Simulation summary

formula  space group  theory  remark  net spin moment [μB/atom]
Co1 Nd1 Si1  No. 129  DFT-r2SCAN  4f moments left out  0.00